First-principles data

Task: estimate the r2SCAN+rVV10 result for BaPtCuBi2 (P2_1/m, no. 11).
Answer: universal elastic anisotropy (A_U) 0.78

Q: What does r2SCAN+rVV10 give for PdSO3 (P2_1/m, no. 11) (T = 300 K)?
A: The lattice thermal conductivity along the a axis within a single 100 nm grain is 2.5 W/m·K, the κ_L ∥ b (within one 100 nm grain) is 12 W/m·K and the lattice thermal conductivity along the c axis within a single 100 nm grain is 6.5 W/m·K.

Q: What does r2SCAN+rVV10 with HSE06 band edges give for Pnma CaTiO3(100) on Fm-3m PbS(110) (remark: this method missed its lab check)?
A: The CBO (CaTiO3 − PbS) is 0.53 eV.

Task: estimate the DFT-r2SCAN result for As on C's site next to As on C's site in C (Fd-3m) (remark: As_C–As_C(0) is lower with its parts further apart).
Answer: (+/0) defect level above the top of the valence band 3.38 eV

Task: estimate the r2SCAN+rVV10 result for Si2CN4(100) (Aea2) on top of SiO2(110) (I-42d).
Answer: work of separation 1.21 J/m² and interface dipole 0.20 eV

Q: What does DFT-r2SCAN give for SnVO2 (C2/m, no. 12)?
A: The antiferromagnetic-to-paramagnetic transition temperature is 70 K, the mean-field transition temperature T_MF is 129 K, the Weiss temperature θ_W is 10 K, the energy width of the spin-wave spectrum is 50 meV, the maximum spin wave speed c_max is 7.5 km s⁻¹ and the lowest magnon velocity is 2.8 km s⁻¹.

Q: What does r2SCAN with HSE06 band edges give for Zr on Si's site in ZrSiO4 (I41/amd) (in the growth that favours it most)?
A: The formation energy at the VBM for charge state +4 is 0.68 eV and the formation energy at the VBM for charge state +3 is 0.53 eV.

Q: What does DFT-r2SCAN give for the 193Ir Mössbauer spectrum of Ti6IrGe2 (P-62m)?
A: The Mössbauer quadrupole splitting of iridium is 7.38 mm/s, the principal component of the electric field gradient at the iridium site is 47.9 ×10²¹ V/m² and the Ir quadrupolar asymmetry parameter η_Q is 0.00.

Q: What does DFT-r2SCAN give for CeOsGe3 (I4mm, no. 107)?
A: The principal component of the electric field gradient at the osmium site is -5.07 ×10²¹ V/m², the Os quadrupolar asymmetry parameter η_Q is 0.07, the Os NQCC (absolute value) is 105 MHz and the highest-frequency Os NQR line is 52.8 MHz.

Q: What does DFT-r2SCAN give for L10 NiPt?
A: The principal component of the electric field gradient at the platinum site is 5.67 ×10²¹ V/m² and the Pt quadrupolar asymmetry parameter η_Q is 0.00.

Task: estimate the r2SCAN with spin–orbit coupling result for Ni4PdCu4 (I4/mmm, no. 139).
Answer: MCA constant 0.25 MJ/m³ and anisotropy energy E_ani 0.041 meV per magnetic atom

Q: What does DFT-HSE06 give for the Co interstitial (Co_{i}) in melt-quenched amorphous zirconium-oxygen (33.3 at.% Zr and 66.7 at.% O) (remark: this method missed its lab check; a learned potential made the glass)?
A: The 1σ site-to-site variation in the vertical trap level above E_V, charge state change +4 to +3 is 0.43 eV.

Q: What does r2SCAN with spin–orbit coupling give for SrCuSb (P6_3/mmc, no. 194) (remark: The undoped crystal's own electrons and holes change the coefficient by 10 μV/K or more up to 10¹⁹ per cm³ at 300 K, up to 10¹⁹ at 600 K and up to 10²⁰ at 900 K, and the second set's often at heavier doping and lower temperature too. Those values hang on the overlap, and on giving electrons and holes the same relaxation time. r2SCAN can close a real gap. HSE06 gives these bands a gap of 0.23 eV)?
A: The intrinsic Seebeck coefficient along the a axis at 300 K is 7 μV/K.

Task: estimate the r2SCAN with spin–orbit coupling result for Co2Ni5Ir2 (P-1, no. 2).
Answer: m_L(Co) with the spin axis along [1 −0.08 −0.92] 0.093 Bohr magnetons, m_L(Ir) with the spin axis along [1 −0.08 −0.92] 0.053 Bohr magnetons, m_L(Co) with the spin axis along [1 −0.28 0.57] 0.099 Bohr magnetons and m_L(Ir) with the spin axis along [1 −0.28 0.57] 0.082 Bohr magnetons

Q: What does DFT-r2SCAN give for CePtIn (P-62m, no. 189)?
A: The principal component of the electric field gradient at the indium site is 1.10 ×10²¹ V/m², the In NQCC (absolute value) is 20.4 MHz and the highest-frequency In NQR line is 3.12 MHz.

Q: What does r2SCAN+rVV10 with HSE06 band edges give for a F-on-O substitution (FO) in C20H14N2O8 (P-1, no. 2) (2i site, fractional coordinates 0.01, 0.84, 0.11, in equilibrium with the competing phases the host would decompose into) (remark: further charges may be stable)?
A: The formation energy at the VBM for charge state +1 is -0.12 eV.